{"formula": "TiNb2Ru3 (10-10) surface", "sg": "No. 164", "case": "3.8 Å film", "xc": "DFT (r2SCAN)", "surface energy σ [J/m^2]": 2.54}
{"formula": "BaLa4", "sg": "No. 139", "case": "neutral missing lanthanum atom (next to 4 Ba and 8 La), 25-atom cell, La-rich", "xc": "DFT (PBEsol)", "formation energy E_f [eV]": 1.33}
{"formula": "Cs2Te3", "sg": "No. 71", "xc": "DFT-LDA", "remark": "doubtful: it includes the strain energy of another functional's geometry", "formation enthalpy [eV atom⁻¹]": -0.76}
{"formula": "Sn2Ge3SeTe4", "sg": "Imm2", "case": "(100) surface, 8.4 Å film", "xc": "MS0", "conduction band minimum below the vacuum level [eV]": 4.11}
{"formula": "Nb2W4PtAl", "sg": "No. 6", "xc": "PET-OMat-S (machine-learned potential)", "incompressibility [GPa]": 229}
{"formula": "zircon-type hafnium(IV) silicate", "case": "rhenium-for-hafnium substitution, 1 in 8", "xc": "DFT (PBEsol)", "net magnetic moment of the simulation cell (spin only) [Bohr magnetons]": 1}
{"formula": "Sr4CaB3N6", "sg": "Im-3m", "xc": "MS-B86bl", "average DOS within approximately ±0.4 eV of the Fermi level [states/eV per atom]": 0.388}
{"formula": "BaIrGaO6", "sg": "P312", "case": "neutral O vacancy, 27-atom cell", "xc": "DFT (PBEsol)", "average DOS within approximately ±0.4 eV of the Fermi level [states/eV per atom]": 0.613}
{"formula": "Hf10VSnSb4", "sg": "No. 5", "case": "tantalum-for-hafnium substitution (6-fold site), 1 in 20", "xc": "DFT (PBEsol)", "substitutional energy [eV]": 0.46}
{"formula": "Hf3AlN", "sg": "No. 63", "case": "calcium-for-hafnium substitution (14-fold site), 16.7% Ca", "xc": "DFT (PBEsol)", "average DOS within approximately ±0.4 eV of the Fermi level [states/eV per atom]": 0.552}
{"formula": "Zn4S3Te", "sg": "No. 8", "case": "arsenic-for-sulfur substitution (site 5 of 6), 1 in 12", "xc": "r2SCAN+D4", "remark": "doubtful", "net magnetic moment of the simulation cell (spin only) [Bohr magnetons]": 0.357, "largest single-site spin moment (m_max) [Bohr magnetons]": 0.106}
{"formula": "YCu3Al2", "sg": "No. 65", "xc": "hybrid DFT (HSE06)", "average DOS within approximately ±0.4 eV of the Fermi level [states/eV per atom]": 0.328}
{"formula": "Pt9Cu2In", "sg": "No. 123", "case": "neutral copper-on-platinum antisite defect (site 2 of 4), 24-atom cell, from the pure elements", "xc": "vdW-DF3-opt1", "remark": "doubtful: it includes the strain energy of another functional's geometry", "formation energy E_f [eV]": 0.09}
{"formula": "Zr2AuAl2", "sg": "No. 127", "case": "platinum-for-gold substitution, 1 in 8", "xc": "AM05", "average DOS within approximately ±0.4 eV of the Fermi level [states/eV per atom]": 0.444}
{"formula": "V3Al (0 1 0) surface", "sg": "No. 65", "case": "8.5 Å film", "xc": "rMS-RPBEl", "average DOS within approximately ±0.2 eV of the Fermi level [states/eV per atom]": 0.968}
{"formula": "YPtAg2", "sg": "No. 139", "xc": "DFT (PBEsol)", "remark": "without LO-TO splitting", "top zone-centre optical mode [cm-1]": 189}